First-principles data

When the gas-phase dissociative electron attachment e⁻ + BH(NHMe)2 → B(NHMe)2 + H⁻ is calculated with PBE0-D3(BJ)//ωB97X-D3(BJ) (remark: not checked against measurements), the thermodynamic energy threshold E$_{thr}$ at 0 K is 3.80 eV. When the gas-phase dissociative ionization e⁻ + GaH3(NH3) → GaH2(NH3) + H⁺ + 2 e⁻ is calculated with r2SCAN-D4//ωB97X-D3(BJ) (remark: not checked against measurements), the thermodynamic energy threshold E$_{thr}$ at 0 K is 17.05 eV. We ran B2GP-PLYP-D3(BJ)//ωB97X-D3(BJ) on the gas-phase dissociative ionization e⁻ + S(OMe)2 → S(OMe) + OCH3⁺ (rearranged) + 2 e⁻ (remark: not checked against measurements) and found that its thermodynamic energy threshold E$_{thr}$ at 0 K is 9.83 eV. When the formation of the YI$_{2}$⁺/I⁻ ion pair in electron collisions with free YI$_{3}$ molecules is calculated with r2SCAN-D4//ωB97X-D3(BJ) (remark: not checked against measurements), the thermodynamic energy threshold E$_{thr}$ at 0 K is 7.30 eV. When the process BaCl(g) + e⁻ → Ba(g) + Cl⁺(g) + 2e⁻ is calculated with CCSD(T)//ωB97X-D3(BJ) (remark: not checked against measurements), the thermodynamic energy threshold E$_{thr}$ at 0 K is 17.43 eV. We ran ωB97M-V//ωB97X-D3(BJ) on the gas-phase EI fragmentation pathway SbOF$_{3}$ + e⁻ → SbF$_{3}$ + O⁺ + 2e⁻ (remark: not checked against measurements) and found that its thermodynamic energy threshold E$_{thr}$ at 0 K is 15.55 eV. We ran PBE0-D3(BJ)//ωB97X-D3(BJ) on the gas-phase dissociative electron attachment e⁻ + ZnBrI → ZnI⁻ + Br (remark: not checked against measurements) and found that its thermodynamic energy threshold E$_{thr}$ at 0 K is 1.52 eV. When the gas-phase dissociative ionization e⁻ + ZnEt(iPr) → Zn(iPr) + C2H5⁺ + 2 e⁻ is calculated with B2GP-PLYP-D3(BJ)//ωB97X-D3(BJ) (remark: not checked against measurements), the thermodynamic energy threshold E$_{thr}$ at 0 K is 10.74 eV. When the gas-phase dissociative electron attachment e⁻ + c-C6H12 → C6H11 (SMILES [CH]1CCCCC1) + H⁻ (parent molecule: cyclohexane) is calculated with ωB97M-V//ωB97X-D3(BJ) (remark: not checked against measurements), the thermodynamic energy threshold E$_{thr}$ at 0 K is 3.41 eV. We ran B2GP-PLYP-D3(BJ)//ωB97X-D3(BJ) on the formation of the BCl$_{2}$⁺/O⁻ ion pair in electron collisions with free BOCl$_{2}$ molecules (remark: not checked against measurements) and found that its thermodynamic energy threshold E$_{thr}$ at 0 K is 11.62 eV. When dissociative electron capture by gaseous AlCl3(C2H4) to give AlCl2(C2H4)⁻ and atomic chlorine is calculated with r2SCAN-D4//ωB97X-D3(BJ) (remark: not checked against measurements), the thermodynamic energy threshold E$_{thr}$ at 0 K is 2.31 eV. We ran CCSD(T)//ωB97X-D3(BJ) on the gas-phase dissociative ionization e⁻ + nPrSH → CH3CH2CH2S⁺ (rearranged) + H + 2 e⁻ (parent molecule: 1-propanethiol) (remark: not checked against measurements) and found that its thermodynamic energy threshold E$_{thr}$ at 0 K is 10.63 eV. When F⁻ production by DEA to gas-phase WF$_{2}$Cl$_{4}$ with WFCl$_{4}$ as the neutral fragment is calculated with ωB97M-V//ωB97X-D3(BJ) (remark: not checked against measurements), the thermodynamic energy threshold E$_{thr}$ at 0 K is 0.42 eV. When the gas-phase dissociative ionization e⁻ + MoO(OEt) → MoO + OEt⁺ (rearranged) + 2 e⁻ is calculated with B2GP-PLYP-D3(BJ)//ωB97X-D3(BJ) (remark: not checked against measurements), the thermodynamic energy threshold E$_{thr}$ at 0 K is 10.94 eV. When the gas-phase ion-pair formation e⁻ + BMe2 → BMe⁺ + CH3⁻ + e⁻ is calculated with CCSD(T)//ωB97X-D3(BJ) (remark: not checked against measurements), the thermodynamic energy threshold E$_{thr}$ at 0 K is 11.86 eV. We ran PBE0-D3(BJ)//ωB97X-D3(BJ) on the gas-phase dissociative electron attachment e⁻ + Cu(acac)(NH3) → Cu(acac)⁻ + NH3 (acac: acetylacetonato) (remark: not checked against measurements) and found that its thermodynamic energy threshold E$_{thr}$ at 0 K is 0.78 eV.